DFT results

Q: What does EV93 give for Zn_Al (site 4 of 5) in orthorhombic AgAl7Ca2 in C222 (1 in every 21 substituted)?
A: The D(E) averaged from about 0.4 eV below to about 0.4 eV above EF is 0.281 states/eV per atom.

Q: What does DFT (r2SCAN) give for V_Nb^{×} in orthorhombic NbPRh in Pnma (24-atom supercell)?
A: The D(E) averaged from about 0.4 eV below to about 0.4 eV above EF is 0.474 states/eV per atom.

Q: What does DFT (r2SCAN) give for the (101) surface plane of tetragonal Ag4Ca5Pd in P4/mmm (d_slab = 3.5 Å)?
A: The average nearest-neighbor distance ⟨dNN⟩ is 2.872 Å, the slab thickness d between the centres of the outermost atoms is 2.845 Å and the minimum distance between any two atoms is 2.694 Å.

Q: What does DFT (r2SCAN) give for tetragonal Hf5PtZn4 in P4/mmm?
A: The cell volume per atom is 18 Å3/atom.

Q: What does hybrid DFT (HSE06) give for a neutral Br vacancy (site 2 of 2) in Cs4AuBr3 in Cmmm (32-atom cell)?
A: The calculated largest Eg near the Fermi energy is 3.050 eV, the calculated energy gap between occupied and unoccupied states is 0.495 eV, the net spin magnetization integrated over the cell is 1 Bohr magnetons and the highest spin magnetic moment among all atomic sites is 0.021 Bohr magnetons.

Task: estimate the r2SCAN+D4 result for monoclinic ordered GaSb0.5As0.5 in Cm.
Answer: cell volume per atom 25 Å3/atom

Task: estimate the DFT-PBEsol result for Sn_Ga in trigonal CGa6Nb10 in P-31m (1 in every 12 substituted).
Answer: substitution energy 0.5 eV

Q: What does MACE-MPA-0 (machine-learned potential) give for tetragonal La4SrTe5 in I4/mmm?
A: The lowest zone-center optical phonon frequency (negative if imaginary) is 25.49 cm-1.

Q: What does PBE0 give for Na_i^{×} in trigonal F6IrNaRb in P312 (27-atom supercell)?
A: The calculated largest Eg near the Fermi energy is 3.236 eV, the calculated energy gap between occupied and unoccupied states is 0.338 eV, the net spin magnetization integrated over the cell is 2 Bohr magnetons and the highest spin magnetic moment among all atomic sites is 0.423 Bohr magnetons.

Q: What does DFT (r2SCAN) give for rhombohedral BiCsI6InRb in R3?
A: The hole effective mass (harmonic mean over directions) is 0.120 mₑ.

Task: estimate the hybrid DFT (HSE06) result for the (100) surface plane of orthorhombic ditantalum silicide in Pnma (d_slab = 6.7 Å) (remark: doubtful: it includes the strain energy of another functional's geometry).
Answer: specific surface energy 3.5 J/m²

Q: What does r2SCANh give for Mn substituting for Ta in TaP in I41md (1 in 18) (remark: doubtful: the moment doesn't fit the electron count, so bands are partly filled on this k-mesh)?
A: The calculated energy gap between occupied and unoccupied states is 0.000 eV, the net spin magnetization integrated over the cell is 2.25 Bohr magnetons and the highest spin magnetic moment among all atomic sites is 3.703 Bohr magnetons.

Q: What does DFT (LDA) give for the (0001) surface plane of rhombohedral chrome carbide in R-3c (d_slab = 9.1 Å)?
A: The specific surface energy is 3.5 J/m².

Task: estimate the DFT-PBEsol result for orthorhombic As2Fr2Ge in Ibam.
Answer: E_form -0.4 eV per atom

Task: estimate the DFT-PBEsol result for Cd_Ga in tetragonal As4Ga2SiZn in I-42m (1 in every 10 substituted).
Answer: substitution energy 1.1 eV

Q: What does DFT (LDA) give for Sb substituting for Pb (site 2 of 3) in Pb4SSe3 in Imm2 (1 in 16) (remark: doubtful)?
A: The substitution energy is 1.1 eV.

Q: What does HSE03 give for the (110) surface plane of tetragonal AlMo4Nb5 in P4/mmm (d_slab = 9.1 Å) (remark: doubtful: it includes the strain energy of another functional's geometry)?
A: The specific surface energy is 2.6 J/m².

Q: What does DFT-PBEsol give for tetragonal AlPt2SrTi in I-4m2?
A: The D(E) averaged from about 0.4 eV below to about 0.4 eV above EF is 0.900 states/eV per atom.

Q: What does BEEF-vdW give for orthorhombic Mg2PdPt3Zr2 in Imm2?
A: The E_form is -0.8 eV per atom.

Q: What does r2SCAN+D3(BJ)-ATM give for V_Te^{×} in monoclinic N2STe2Y4 in C2/m (supercell size: 27 atoms, reference: pure elements) (remark: doubtful: it includes the strain energy of another functional's geometry)?
A: The defect formation enthalpy ΔHf is 3.9 eV.

Task: estimate the DFT-PBEsol result for C_i^{×} in tetragonal CrIrPt2 in P4/mmm (supercell size: 32 atoms, reference: pure elements).
Answer: defect formation enthalpy ΔHf 1.6 eV

Task: estimate the vdW-DF2 result for the (100) surface plane of orthorhombic Cd4HgSSe4 in Imm2 (d_slab = 8.6 Å) (remark: doubtful: it includes the strain energy of another functional's geometry).
Answer: specific surface energy 0.3 J/m²

Q: What does DFT (r2SCAN) give for Ta substituting for Sc in ScCu5 in F-43m (1 in 4)?
A: The unit-cell parameter a is 6.786 Å, the mean dopant-site bond length (CN = 16) is 2.804 Å and the ΔV_atom/V_atom is -1.210 %.

Task: estimate the PET-OMat-S (machine-learned potential) result for orthorhombic CCaPRu2 in Cmcm.
Answer: lowest zone-center optical phonon frequency (negative if imaginary) 96.52 cm-1